Simulation summary

At the one-shot HSE06 on r2SCAN+rVV10 orbitals and geometries level, an m-Hf0.5Zr0.5O2 (011) slab in vacuum (P21/c, 8 cation layers) (3 HF adsorbed on each side of the slab per 38 Å² cell, alternating Hf and Zr cation planes) (remark: not checked against measurements; sensitive to the arrangement of H; the k-mesh can miss a band edge) shows an electron affinity from the bulk band edge for the surface with the higher vacuum level of 3.15 eV and a depth of the bulk conduction band minimum below vacuum on the lower-vacuum-level side of 3.09 eV.